Relaxed structures from a DFT study of the reaction Sb (adatom) + As (top layer) → Sb (top layer) + As (adatom) (incorporation of an adatom) on clean GaAs(110)

They can include metastable forms and reference structures, such as a clean host or a free molecule. Learned potentials proposed many of the starting structures, and made any amorphous part.

A slab (As30Ga30H12Sb, net moment 1 μB), relaxed in r2SCAN+rVV10 with the first 24 atoms held:
73
Lattice="11.9806 0 0 0 11.2954 0 0 0 25" pbc="T T F"
H 0 0.529 6.033
H 3.994 0.529 6.033
H 7.987 0.529 6.033
H 1.997 3.73 6
H 5.99 3.73 6
H 9.984 3.73 6
H 0 6.176 6.033
H 3.994 6.176 6.033
H 7.987 6.176 6.033
H 1.997 9.378 6
H 5.99 9.378 6
H 9.984 9.378 6
As 0 1.412 7.282
As 3.994 1.412 7.282
As 7.987 1.412 7.282
Ga 1.997 2.824 7.282
Ga 5.99 2.824 7.282
Ga 9.984 2.824 7.282
As 0 7.06 7.282
As 3.994 7.06 7.282
As 7.987 7.06 7.282
Ga 1.997 8.472 7.282
Ga 5.99 8.472 7.282
Ga 9.984 8.472 7.282
Ga 0.009 5.577 9.249
Ga 3.984 5.577 9.249
Ga 7.987 5.567 9.236
Ga 0.008 11.221 9.245
Ga 3.986 11.221 9.245
Ga 7.987 11.21 9.218
As 1.997 4.158 9.298
As 5.981 4.17 9.289
As 9.993 4.17 9.289
As 1.997 9.793 9.307
As 5.985 9.805 9.289
As 9.989 9.805 9.289
As 7.987 1.376 11.192
Ga 5.972 8.351 11.235
Ga 10.002 8.352 11.236
As 0.016 1.331 11.272
As 3.978 1.331 11.271
Ga 1.997 2.786 11.306
Ga 5.965 2.758 11.261
Ga 10.01 2.759 11.262
As 0.003 6.93 11.298
As 3.99 6.93 11.298
As 7.987 6.95 11.256
Ga 1.996 8.362 11.281
Ga 7.987 11.174 13.103
As 5.99 9.781 13.187
As 9.984 9.78 13.188
As 1.997 4.227 13.332
As 5.994 4.158 13.297
As 9.979 4.157 13.298
Ga 7.987 5.617 13.334
As 1.996 9.803 13.265
Ga 4.004 11.204 13.292
Ga 11.969 11.204 13.292
Ga 4.022 5.66 13.45
Ga 11.953 5.658 13.451
Ga 1.994 2.334 14.824
Ga 5.87 2.292 14.827
Ga 10.101 2.29 14.829
Ga 1.996 8.022 14.915
Ga 6.101 8.27 15.105
Ga 9.873 8.267 15.103
As 7.985 1.097 15.288
As 0.045 1.061 15.505
As 3.947 1.061 15.504
As 7.987 6.742 15.486
As 4.058 6.936 15.568
As 11.915 6.937 15.57
Sb 7.986 9.931 16.514

A slab (As30Ga30H12Sb, net moment 1 μB), relaxed in r2SCAN+rVV10 with the first 24 atoms held:
73
Lattice="11.9806 0 0 0 11.2954 0 0 0 25" pbc="T T F"
H 0 0.529 6.033
H 3.994 0.529 6.033
H 7.987 0.529 6.033
H 1.997 3.73 6
H 5.99 3.73 6
H 9.984 3.73 6
H 0 6.176 6.033
H 3.994 6.176 6.033
H 7.987 6.176 6.033
H 1.997 9.378 6
H 5.99 9.378 6
H 9.984 9.378 6
As 0 1.412 7.282
As 3.994 1.412 7.282
As 7.987 1.412 7.282
Ga 1.997 2.824 7.282
Ga 5.99 2.824 7.282
Ga 9.984 2.824 7.282
As 0 7.06 7.282
As 3.994 7.06 7.282
As 7.987 7.06 7.282
Ga 1.997 8.472 7.282
Ga 5.99 8.472 7.282
Ga 9.984 8.472 7.282
Ga 3.994 5.562 9.218
Ga 7.995 5.574 9.245
Ga 11.973 5.573 9.245
Ga 3.994 11.215 9.237
Ga 7.996 11.224 9.249
Ga 11.972 11.224 9.249
As 9.984 4.145 9.308
As 1.992 4.158 9.289
As 5.996 4.157 9.289
As 1.988 9.818 9.289
As 5.999 9.817 9.289
As 9.984 9.806 9.298
Ga 1.979 2.705 11.236
Ga 6.009 2.704 11.236
As 3.994 7.023 11.193
As 3.994 1.302 11.257
As 7.99 1.282 11.299
As 11.978 1.283 11.299
Ga 9.984 2.714 11.282
As 8.004 6.978 11.273
As 11.965 6.978 11.272
Ga 1.971 8.406 11.262
Ga 6.016 8.405 11.261
Ga 9.985 8.435 11.307
Ga 3.994 5.525 13.104
As 1.997 4.131 13.189
As 5.991 4.132 13.189
As 9.985 4.153 13.268
Ga 0.013 5.555 13.293
Ga 7.976 5.554 13.293
As 2.001 9.806 13.297
As 5.987 9.805 13.297
As 9.986 9.877 13.333
Ga 3.994 11.265 13.337
Ga 0.031 0.015 13.455
Ga 7.959 0.013 13.454
Ga 1.879 7.941 14.829
Ga 6.11 7.94 14.829
Ga 9.984 7.982 14.822
Ga 9.985 2.376 14.923
Ga 2.111 2.623 15.11
Ga 5.878 2.625 15.11
As 3.994 6.747 15.287
As 3.995 1.091 15.488
As 8.034 6.709 15.504
As 11.935 6.71 15.503
As 0.068 1.291 15.577
As 7.921 1.291 15.572
Sb 3.995 4.287 16.518
